compound; system; theory; remark; C_Q(¹⁷O) [MHz]
a-InGaZnO₄ (low density, 5.24 g/cc); "O atom (bonded to 1 Ga and 2 Zn; 2.36 Å from the defect) at interstitial H (charge +1; as a hydroxyl; nearest metals Zn at 2.6 Å, In at 2.6 Å, In at 2.7 Å, Zn at 2.9 Å and Zn at 3.1 Å)"; LAK on r2SCAN geometries; "such values missed their lab check; a learned potential made the glass"; 4.62